Formula & Symmetry & Theory & Remark & Result \\
\hline
cubic NaCl(100)/trigonal Sm$_2$O$_2$Se(01$\bar{1}$1) junction, lattice match 2 & - & r2SCAN+rVV10 & - & W$_{sep}$ 0.515 J/m2; closest atomic contact across the interface 2.32 Å; interface dipole barrier -0.605 eV \\
hexagonal Ti$_2$Si & P6$_2$22, No. 180 & r2SCAN & - & shear modulus 107 GPa; elastic modulus 258 GPa \\
P-6m2 NbN(10-10) on Fm-3m Li2Se(110) & - & r2SCAN+rVV10 & - & closest atomic contact across the interface 2.11 Å; interface dipole barrier 0.733 eV \\
hexagonal AlN(11$\bar{2}$0)/rhombohedral NaNO$_3$(10$\bar{1}$1) interface, lattice match 2 & - & r2SCAN+rVV10 with HSE06 band edges & - & band offset VBM(AlN) − VBM(NaNO$_3$) 1.74 eV; band offset CBM(AlN) − CBM(NaNO$_3$) 2.26 eV \\
cubic Pd$_3$Sn(110)/orthorhombic Ca$_3$AsN(100) stack & - & r2SCAN+rVV10 with HSE06 band edges & this method failed a lab check: a barrier's change between two metals on one substrate & Schottky barrier height for electrons 1.26 eV; Schottky barrier height for holes 0.368 eV \\
cubic Pt(111)/orthorhombic P$_2$O$_5$(100) junction & - & r2SCAN+rVV10 & - & closest atomic contact across the interface 2.41 Å; interface dipole barrier 0.611 eV \\
trigonal Ag$_2$F(10$\bar{1}$0)/cubic Cu$_3$TaS$_4$(110) junction & - & r2SCAN+rVV10 & this method failed a lab check: work of separation & W$_{sep}$ 1.08 J/m2 \\
cubic NaCl(110)/cubic Cu$_3$NbSe$_4$(110) junction, lattice match 2 & - & r2SCAN+rVV10 & - & W$_{sep}$ 0.603 J/m2; closest atomic contact across the interface 2.21 Å; interface dipole barrier -0.479 eV \\
tetragonal MgF$_2$(110)/tetragonal MgH$_2$(110) interface & - & r2SCAN+rVV10 with HSE06 band edges & - & band offset VBM(MgF$_2$) − VBM(MgH$_2$) -3.95 eV; band offset CBM(MgF$_2$) − CBM(MgH$_2$) 0.801 eV \\
a-Sr$_2$Ta$_2$O$_7$ deposited on 4H-SiC & - & r2SCAN with hybrid band edges & a learned potential made the glass & hole barrier height 2.72 eV \\
ZnCr4Se3S & P-31m & r2SCAN & the magnetic order is undecided & total magnetic moment per atom 0.00 μB/atom \\
tetragonal TaBO$_4$(110)/orthorhombic Bi$_2$MoO$_6$(110) interface & - & r2SCAN+rVV10 with HSE06 band edges & - & band offset VBM(TaBO$_4$) − VBM(Bi$_2$MoO$_6$) -0.787 eV; band offset CBM(TaBO$_4$) − CBM(Bi$_2$MoO$_6$) 1.46 eV \\